With r2SCAN+rVV10 shifted to the HSE06 gap, we obtain for Ga5AuTe8 (P-42m) a calculated energy difference ΔE (absorption onset minus band gap) of 0.19 eV, a lowest photon energy with direct absorption coefficient α_dir ≥ 10 μm⁻¹ of 2.10 eV, an α_direct at λ = 589 nm of 10 per μm and an ideal solar cell efficiency for a 0.5 μm thick absorber with direct absorption only of 26.6 %.

With r2SCAN shifted to the HSE06 gap + spin-orbit coupling, we obtain for UCaLiN3 (P21/m) a calculated energy difference ΔE (absorption onset minus band gap) of 0.04 eV, a lowest photon energy with direct absorption coefficient α_dir ≥ 10 μm⁻¹ of 3.07 eV, an α_direct at λ = 589 nm of 0.00 per μm and an ideal solar cell efficiency for a 0.5 μm thick absorber with direct absorption only of 13.5 %.

With r2SCAN shifted to the HSE06 gap, we obtain for Tl2Sr3O6 (Pbam) a calculated energy difference ΔE (absorption onset minus band gap) of 0.55 eV, a lowest photon energy with direct absorption coefficient α_dir ≥ 10 μm⁻¹ of 2.99 eV, an α_direct at λ = 589 nm of 0.13 per μm and an ideal solar cell efficiency for a 0.5 μm thick absorber with direct absorption only of 12.9 %.

With r2SCAN+rVV10 shifted to the HSE06 gap, we obtain for US2Cl2 (C2/m) a calculated energy difference ΔE (absorption onset minus band gap) of 0.10 eV, a lowest photon energy with direct absorption coefficient α_dir ≥ 10 μm⁻¹ of 3.37 eV, an α_direct at λ = 589 nm of 0.00 per μm and an ideal solar cell efficiency for a 0.5 μm thick absorber with direct absorption only of 7.8 %.

With r2SCAN+rVV10 shifted to the HSE06 gap, we obtain for NpH2Cl8 (C2/m) a calculated energy difference ΔE (absorption onset minus band gap) of 0.15 eV, a lowest photon energy with direct absorption coefficient α_dir ≥ 10 μm⁻¹ of 2.71 eV, an α_direct at λ = 589 nm of 0.00 per μm and an ideal solar cell efficiency for a 0.5 μm thick absorber with direct absorption only of 11.7 %.

With r2SCAN shifted to the HSE06 gap, we obtain for Nd3CuSiS7 (P63) (remark: 4f levels left out) a calculated energy difference ΔE (absorption onset minus band gap) of 0.41 eV, a lowest photon energy with direct absorption coefficient α_dir ≥ 10 μm⁻¹ of 3.54 eV, an α_direct at λ = 589 nm of 0.00 per μm and an ideal solar cell efficiency for a 0.5 μm thick absorber with direct absorption only of 4.9 %.

Calculations on VSb3P4O16 (Pm) with r2SCAN+U shifted to the HSE06 gap yield a calculated energy difference ΔE (absorption onset minus band gap) of 1.23 eV, a lowest photon energy with direct absorption coefficient α_dir ≥ 10 μm⁻¹ of 4.67 eV, an α_direct at λ = 589 nm of 0.00 per μm and an ideal solar cell efficiency for a 0.5 μm thick absorber with direct absorption only of 2.3 %.

Calculations on Si19Te8 (R3c) with r2SCAN shifted to the HSE06 gap yield a calculated energy difference ΔE (absorption onset minus band gap) of 0.33 eV, a lowest photon energy with direct absorption coefficient α_dir ≥ 10 μm⁻¹ of 1.91 eV, an α_direct at λ = 589 nm of 27 per μm and an ideal solar cell efficiency for a 0.5 μm thick absorber with direct absorption only of 23.0 %.